Computed values

Q: What does optB86b-vdW give for a bilayer of GaSe-type In2SeTe (Se-In-In-Te from the bottom) in AbbA CaaC stacking (sites lettered from the bottom, anions in capitals) (remark: not checked against measurements; sensitive to the choice of valence shells)?
A: The stacking energy relative to AbbA BccB is 6.47 meV per unit cell and the distance from the top atomic plane of the lower layer to the bottom atomic plane of the upper layer is 3.137 Å.